Calculated properties

orthorhombic Mg<sub>3</sub>MnN<sub>4</sub> (space group Pmn2<sub>1</sub>), at 600 K
functional: DFT-r2SCAN
lattice thermal conductivity along the a axis within a single 100 nm grain: 8.0 W/(m K)
intragrain lattice thermal conductivity along b for a grain size of 100 nm: 6.0 W/(m K)
c-axis κ<sub>ph</sub> within one 100 nm crystallite: 8.3 W/(m K)